First-principles data

hybrid DFT (HSE06) predicts that a (110) slab of MnRhTe (film thickness ~11 Å, plane indexed on the ordered lattice, Fe replacing the outermost Mn atoms) has a computed electronic band gap of 0.0 eV.
hybrid DFT (HSE06) gives the (100) surface of RuIr4 (I4/m) (6.0 Å film) a computed electronic band gap of 0.0 eV.
HISS gives half-Heusler TiPtGe a computed electronic band gap of 1.7 eV.
mBEEF gives the (100) surface plane of monoclinic SrIn2I4 (C2/m) (18.2 Å slab) a computed electronic band gap of 2.8 eV.
DFT (r2SCAN) predicts that monoclinic YBi3Mo4N12 (C2) has a computed electronic band gap of 1.2 eV.
TM predicts that tetragonal Ti4AuAg (P4/mmm) has a computed electronic band gap of 0.0 eV.
HISS predicts that the (010) surface plane of orthorhombic Mg2ZnSi (Amm2) (9.7 Å slab) has a computed electronic band gap of 0.0 eV.
HSE12 gives the (100) surface plane of tetragonal Zr2PdAl2 (P4/mbm) (9.7 Å slab) a computed electronic band gap of 0.0 eV.
hybrid DFT (HSE06) predicts that monoclinic ordered Cs0.6Rb0.4I (C2/m) has a computed electronic band gap of 4.8 eV.
DFT-PBEsol predicts that the (110) surface plane of cubic FrAt (Pm-3m) (6.6 Å slab) has a computed electronic band gap of 2.7 eV.
SG4 gives tetragonal PdTl2Br2Cl4 (I4/mmm) a computed electronic band gap of 0.6 eV.
DFT (r2SCAN) predicts that monoclinic Ta2Te2Se (Pm) has a computed electronic band gap of 0.0 eV.
BEEF-vdW gives La6NSe3S2 (C2/m) a computed electronic band gap of 0.0 eV.
vdW-DF gives the (110) surface plane of cubic IrCoCuAl (F-43m) (6.2 Å slab) a computed electronic band gap of 0.0 eV.
r²SCAN+D4+SOC gives monoclinic Au4Ag2Li2Cd (C2/m) a computed electronic band gap of 0.0 eV.
hybrid DFT (HSE06) gives tetragonal YBiSe (P4/nmm) (remark: doubtful) a computed electronic band gap of 0.4 eV.
DFT (r2SCAN) gives the (11-20) surface of CoPd2Ni4 (R3m) (3.9 Å film) a computed electronic band gap of 0.0 eV.
hybrid DFT (HSE06) predicts that rhombohedral BC2V6 (R-3) has a computed electronic band gap of 0.0 eV.
hybrid DFT (HSE06) predicts that tetragonal La2Cu4GeSb3 (P-4m2) has a computed electronic band gap of 0.0 eV.
DFT-PBEsol predicts that tetragonal ordered Mg0.25Zn0.5Hg0.25Te (I-4) has a computed electronic band gap of 0.8 eV.
hybrid DFT (HSE06) predicts that the (11-20) surface plane of trigonal Nb4W2Mo3 (P-3m1) (9.0 Å slab) has a computed electronic band gap of 0.0 eV.
HISS gives the (010) surface plane of monoclinic ordered Mg0.25Cd0.5Zn0.25O (C2/m) (7.9 Å slab) a computed electronic band gap of 1.8 eV.
HISS predicts that tetragonal IrAuSn4 (P4/mmm) has a computed electronic band gap of 0.0 eV.
DFT-PBEsol gives the (110) surface of Pd2In (C2/m) (7.4 Å film) a computed electronic band gap of 0.0 eV.